{"compound": "neutral Br atom interacting with a neutral Kr atom in vacuum", "system": "lowest electronic state found, relative to the separated-atom limit", "method": "scalar-relativistic MP2", "remark": "not checked against measurements", "interaction energy (0.6 Å apart) [eV]": 1123.2, "interaction energy (0.7 Å apart) [eV]": 636.4, "interaction energy (0.8 Å apart) [eV]": 389.3, "interaction energy (0.9 Å apart) [eV]": 252.6, "interaction energy (1 Å apart) [eV]": 169.4, "interaction energy (1.1 Å apart) [eV]": 114.7}
{"compound": "Sc(C2H5)Cl2 on the mixed aluminum/scandium-terminated Al3Sc (111) surface", "method": "optB88-vdW//rev-vdW-DF2", "remark": "the same calculation in rev-vdW-DF2 missed its lab check", "formation energy (against Sc(s), CH4(g), HCl(g) and H2(g)) [eV]": -4.28}
{"compound": "tetragonal (P42/nmc) HfO2 with Al on 12.5% of the cation sites and compensating vacancies on 3.12% of the O sites, with the dopants filling adjacent cation planes in turn, normal to the polar phase's c axis", "system": "stress-free, Hf28Al4O62 cell", "method": "r2SCAN+rVV10", "remark": "the tetragonal cell is distorted, and is tetragonal only on average", "mean Born effective charge of Al [e]": 3.16, "mean Born effective charge of Hf [e]": 5.07, "mean Born effective charge of O [e]": -2.49}
{"compound": "regular Si-O bond near the interface of SiO2 on Si0.5Ge0.5(001) strained to Si", "system": "0.6 Å into the Si0.5Ge0.5 from interface 1, total charge 0, reaction: Si-O + H2 → Si-H + H-O", "method": "DFT (r2SCAN)", "remark": "one path at one site in one model; the reactants have a lower arrangement; not checked against measurements", "energy of the initial state relative to the neutral site alone and H2 in the gas [eV]": 0.23}
{"compound": "diamond cubic Si", "space_group": "Fd-3m", "system": "Ga on Si's site next to Sn on Si's site, charge 0, spin 1/2, about C3v symmetry, nucleus: Si with 3 Si at 2.34 to 2.36 Å and 1 Ga at 2.36 Å, 3.94 Å from the atom with the most spin, mean of 3 alike", "method": "DD-PBE0 on HSE06 geometries", "remark": "probably depends on the cell's size", "net spin on the atom (in its Voronoi cell) [electrons]": 0.022}
{"compound": "gaseous GeCl(C2H4)", "system": "name: chloro(ethylene)germanium", "method": "ωB97M-V//ωB97X-D3(BJ)", "remark": "not checked against measurements", "adiabatic electron affinity [eV]": 1.93}
{"compound": "amorphous In-Ga-Zn oxide (In:Ga:Zn = 1:3:6)", "system": "O atom (bonded to 1 In, 1 Ga and 1 Zn; to 1 In, 1 Ga and 2 Zn without the defect; 3.04 Å from the defect) at an O vacancy holding two H (charge +2; as one H on metal and a hydroxyl; the missing O was bonded to 1 In, 1 Ga and 1 Zn; nearest metals Ga at 2.1 Å, Zn at 2.5 Å, In at 2.7 Å, Zn at 3.3 Å and Ga at 3.5 Å)", "method": "DFT (r2SCAN)", "remark": "such values missed their lab check; a learned potential made the glass", "quadrupole coupling C_Q of ¹⁷O [MHz]": 4.29, "field-gradient asymmetry η": 0.82}
{"compound": "clean molybdenum (110) surface", "system": "bis(ethylcyclopentadienyl)ruthenium adsorbed on a full inhibitor layer of trimethoxy(propyl)silane (bound by Si(nPr)(OMe)3 → SiC5H13O2* + CH2O* + ½ H2; 2.0 per nm²), 1.54 nm² periodic slab model", "method": "r2SCAN+rVV10", "shortest distance from the molecule's H to an inhibitor's H [Å]": 2.01, "height of the precursor's Ru above the undisturbed layer's top heavy atom [Å]": 1.4, "net Bader charge of the adsorbed molecule [e]": 0.01}